the reaction CHC* → C2* + H* on Al/Ir-terminated IrAl(110)
functional: r2SCAN+rVV10//rev-vdW-DF2
remark: the same calculation in rev-vdW-DF2 missed its lab check
activation energy from the adsorbed reactant: 1.07 eV

Al(CH3)2F* → Al(CH3)F* + CH3* on Al/Ni-terminated NiAl(110)
functional: r2SCAN+rVV10//rev-vdW-DF2
remark: the same calculation in rev-vdW-DF2 missed its lab check
activation energy from the adsorbed reactant: 0.22 eV
ETS − E(gas-phase reactant): -1.25 eV

reaction SiCl2I(a) → SiCl2(a) + I(a) on IrSi(011), Si termination, b < a < c axis convention
functional: RPBE//rev-vdW-DF2
activation energy from the adsorbed reactant: 0.17 eV

dissociation of adsorbed CHOH into HCO* and H* on Si-terminated TaSi2(10-12)
functional: RPBE//rev-vdW-DF2
remark: the surface itself rearranges
activation energy from the adsorbed reactant: 0.50 eV

reaction HMe-amd* → Me-amd* + H* on Ru/Si-terminated CsCl-type RuSi(110), HMe-amd: N,N'-dimethylacetamidine, Me-amd: N,N'-dimethylacetamidinate
functional: optB88-vdW//rev-vdW-DF2
remark: the same calculation in rev-vdW-DF2 missed its lab check
activation energy from the adsorbed reactant: 0.58 eV
ETS − E(gas-phase reactant): -0.77 eV

the reaction MoH2* → MoH* + H* on Si-terminated hexagonal MoSi2(10-11)
functional: rev-vdW-DF2
remark: this method missed its lab check; the surface itself rearranges; an adsorbed atom has sunk below the surface; the barrier may be far too high, as the path may not begin at the reactant's lowest pose
activation energy from the adsorbed reactant: 0.40 eV

SiI3CH2CHCH2* → CH2CHCH2* + SiI3* on Si-terminated NiSi2(111)
functional: rev-vdW-DF2
remark: this method missed its lab check; only an estimate, as no saddle converged
activation energy from the adsorbed reactant: 1.11 eV
ETS − E(gas-phase reactant): -0.20 eV

the reaction CH3* → CH2* + H* on W(110)
functional: optB88-vdW//rev-vdW-DF2
remark: the same calculation in rev-vdW-DF2 missed its lab check
activation energy from the adsorbed reactant: 0.60 eV

CHCCHCCH(ads) → CHCCH(ads) + CHC(ads) on Mo(321)
functional: r2SCAN+rVV10//rev-vdW-DF2
remark: the same calculation in rev-vdW-DF2 missed its lab check
activation energy from the adsorbed reactant: 0.88 eV

CNC(CH2)NC(ads) → CH2CNC(ads) + CN(ads) on Rh(111)
functional: RPBE//rev-vdW-DF2
activation energy from the adsorbed reactant: 1.71 eV

N,N'-dimethylacetamidinate transfer from adsorbed Al(CH3CH(CH2)CH3)(Me-amd) to the Al/Co-terminated CoAl(110) surface leaving adsorbed Al(CH3CH(CH2)CH3), Me-amd: N,N'-dimethylacetamidinate
functional: rev-vdW-DF2
remark: this method missed its lab check
activation energy from the adsorbed reactant: 0.20 eV

dissociation of adsorbed CH3CHCH into CH3CCH* and H* on Si-terminated CoSi2(111)
functional: rev-vdW-DF2
remark: this method missed its lab check
activation energy from the adsorbed reactant: 0.99 eV